We ran rev-vdW-DF2 on the reaction Rh(EtCp)(cod)* + H* → Rh(cod)* + EtCpH* on Rh(100) (EtCpH: 1-ethylcyclopentadiene, cod: 1,5-cyclooctadiene) (remark: this method missed its lab check; an adsorbed state has a lower form, perhaps behind a barrier; the program warned about an electronic state; only an estimate, as no saddle converged) and found that its ΔE‡ from the separately adsorbed reactants is 0.92 eV.